## PtIrGe₂ in P2₁/m, No. 11
r²SCAN results
electronic DOS in a window of about ±0.2 eV centered on the Fermi energy: 0.151 states/eV per atom

## TaHf₂S₅Te in Cm, No. 8
MS-PBEl results
remark: doubtful: it includes the strain energy of another functional's geometry
E_form: -1.2 eV/atom

## Ga₂Au₂ScY in P3̄m1, No. 164, (112̄0) surface, 4.4 Å thick film
HSE06 results
remark: doubtful: it includes the strain energy of another functional's geometry
surface energy per unit area: 1.4 J/m2

## MnLaSbO₆ in P312, No. 149, neutral interstitial O (Oᵢ), relative to the pure elements, supercell of 27 atoms
r²SCAN results
remark: doubtful: it includes the strain energy of another functional's geometry
formation enthalpy: 1.4 eV

## Cu₄Pd₅ in I4/mmm, No. 139, (110) surface, 17.0 Å thick film
r²SCAN results
remark: doubtful
electronic DOS in a window of about ±0.2 eV centered on the Fermi energy: 0.742 states/eV per atom

## scheelite-type HfGeO₄, Ir incorporated on the Ge sublattice (IrGe), 12.5% Ir doping
HSE06 results
computed max. energy gap near EF: 2.008 eV
computed E_gap (HOMO-LUMO): 2.008 eV
total magnetic moment per cell: 1 μB
largest local spin magnetic moment μ_spin: 0.544 μB

## In₂MgSe₄ in I4̄, No. 82, Ge incorporated on the In sublattice (GeIn) (site 1 of 2), 1 out of 10
MACE-MPA-0 (machine-learned potential) results
substitution energy E_sub: 1.0 eV

## Mn₂SrF₆ in C2/m, No. 12, Cr incorporated on the Mn sublattice (CrMn), 1 out of 8
r²SCAN+rVV10 results
remark: not the ground state
total magnetic moment per cell: 39 μB
largest local spin magnetic moment μ_spin: 4.378 μB